- an O vacancy with added H near the interface of amorphous ZrO2 on amorphous Al2O3, 5.4 Å into the amorphous ZrO2 from interface 1: TASK (remark: one site in one model; a metastable level in HSE06; the passivant doesn't stay bonded at the defect; includes a wider rearrangement of the stack; the same calculation in HSE06 missed its lab check) thermodynamic charge-state transition energy (+3/+2) measured from the valence band top of amorphous ZrO₂ 3.65 eV